Simulation summary

r2SCAN run on CrNiP in P-62m finished: mean atomic volume = 11.9 A^3/atom
r2SCAN run on Lu3TaO7 in C2221 finished: mean atomic volume = 12.8 A^3/atom
r2SCAN run on InB5O8(OH)2 in C2 finished: mean atomic volume = 8.0 A^3/atom
r2SCAN+U run on SnGeVO6 in P42nm finished: mean atomic volume = 10.4 A^3/atom
r2SCAN+U+rVV10 run on NiAl2Cl8 in C2/c finished: mean atomic volume = 24.5 A^3/atom
r2SCAN run on CaRhF5 in C2/c finished: mean atomic volume = 14.8 A^3/atom
r2SCAN run on SrPdF6 in R-3 finished: mean atomic volume = 15.2 A^3/atom
r2SCAN run on AuRhS2 in R-3m finished: mean atomic volume = 19.0 A^3/atom
r2SCAN run on LaSi3N5 in P212121 finished: mean atomic volume = 11.9 A^3/atom
r2SCAN run on Ag2InBSe4 in I-4 finished: mean atomic volume = 23.5 A^3/atom
r2SCAN+U run on La3Mn2Sb3O14 in R-3m finished: mean atomic volume = 13.4 A^3/atom
r2SCAN run on Ir3Cu in R-3m finished: mean atomic volume = 13.7 A^3/atom